With r2SCAN on HSE06 geometries, we obtain for Ga on P's site in zinc-blende GaP in F-43m (charge +1, spin 3/2, about Td symmetry, nucleus: Ga with 4 Ga at 2.54 to 2.56 Å, part of the defect and with the most spin) (remark: the ground state is unsure; the isotropic part lacks core polarization; in a test radical the isotropic part was over 25% off the all-electron value) an A_iso(⁶⁹Ga) of -170 MHz and a b(⁶⁹Ga) (axial hf term, A∥ = a + 2b) of 0.00 MHz.

With DD-PBE0 on HSE06 geometries, we obtain for Mn incorporated on the Ga sublattice complexed with As incorporated on the N sublattice in alpha-GaN (charge -1, spin 5/2, about C3v symmetry, nucleus: Ga with 4 N at 1.95 to 1.96 Å, 4.64 Å from the atom with the most spin) (remark: the isotropic part lacks core polarization) an A_iso(⁶⁹Ga) of 19.4 MHz and a b(⁶⁹Ga) (axial hf term, A∥ = a + 2b) of 0.99 MHz.

With PBEsol on HSE06 geometries, we obtain for a vacancy on the O sublattice complexed with Ga incorporated on the Al sublattice in α-Al2O3 (charge +1, spin 1/2, about C1 symmetry, nucleus: Ga with 5 O at 1.90 to 2.06 Å, part of the defect and with the most spin) (remark: this charge is never the stable one; the isotropic part lacks core polarization) an A_iso(⁶⁹Ga) of 1268 MHz and a b(⁶⁹Ga) (axial hf term, A∥ = a + 2b) of 52.2 MHz.

With HSE06, we obtain for Tc incorporated on the Ga sublattice in InGaZnO4 in P2/m (Ga and Zn ordered in rows, charge 0, spin 2, about Cs symmetry, nucleus: Ga with 5 O at 1.91 to 2.02 Å, 3.15 Å from the atom with the most spin) (remark: the isotropic part lacks core polarization) an A_iso(⁶⁹Ga) of 23.6 MHz and a b(⁶⁹Ga) (axial hf term, A∥ = a + 2b) of 0.93 MHz.

With DD-PBE0 on HSE06 geometries, we obtain for a Ga antisite on the As site complexed with an As antisite on the Ga site in ZB GaAs (charge -1, spin 1/2, about C3v symmetry, nucleus: Ga with 4 As at 2.45 to 2.46 Å, 9.32 Å from the atom with the most spin) (remark: this charge is never the stable one; rough, as it's sensitive to the k-mesh; the isotropic part lacks core polarization) an A_iso(⁶⁹Ga) of 19.1 MHz and a b(⁶⁹Ga) (axial hf term, A∥ = a + 2b) of 0.21 MHz.

Calculations on Li incorporated on the Ga sublattice complexed with Be incorporated on the Ga sublattice in beta-Ga2O3 (charge 0, spin 1/2, on the Ga site with 4 O at a mean 1.84 Å and the Ga site with 4 O at a mean 1.84 Å, about C1 symmetry, nucleus: Ga with 4 O at 1.82 to 1.87 Å, 1.87 Å from the atom with the most spin) with r2SCAN on HSE06 geometries (remark: the isotropic part lacks core polarization; in a test radical the isotropic part was over 25% off the all-electron value) yield an A_iso(⁶⁹Ga) of -76.6 MHz and a b(⁶⁹Ga) (axial hf term, A∥ = a + 2b) of 1.25 MHz.

With PBEsol on HSE06 geometries, we obtain for Ga on Hf's site next to Ga on Hf's site in HfZrO4 in Pc (polar orthorhombic phase, Hf and Zr in alternate (001) planes, charge -1, spin 1/2, about C1 symmetry, nucleus: Ga with 4 O at 1.90 to 1.97 Å, part of the defect, 2.7 Å from the atom with the most spin) (remark: this charge is never the stable one; the isotropic part lacks core polarization) an A_iso(⁶⁹Ga) of -15.0 MHz and a b(⁶⁹Ga) (axial hf term, A∥ = a + 2b) of 0.41 MHz.

Calculations on Ga incorporated on the Mg sublattice complexed with B incorporated on the Mg sublattice in MgO in Fm-3m (charge +1, spin 1/2, about Cs symmetry, nucleus: Ga with 6 O at 1.96 to 2.13 Å, part of the defect, 3.47 Å from the atom with the most spin) with PBEsol on HSE06 geometries (remark: this charge is never the stable one; the isotropic part lacks core polarization) yield an A_iso(⁶⁹Ga) of 102 MHz and a b(⁶⁹Ga) (axial hf term, A∥ = a + 2b) of 0.30 MHz.

Calculations on Ga incorporated on the Al sublattice complexed with C incorporated on the N sublattice in wurtzite AlN (charge +1, spin 1, about C1 symmetry, nucleus: Ga with 3 N at 1.90 to 1.94 Å and 1 C at 2.00 Å, part of the defect, 2.0 Å from the atom with the most spin) with r2SCAN on HSE06 geometries (remark: the isotropic part lacks core polarization; in a test radical the isotropic part was over 25% off the all-electron value) yield an A_iso(⁶⁹Ga) of -90.5 MHz and a b(⁶⁹Ga) (axial hf term, A∥ = a + 2b) of 9.46 MHz.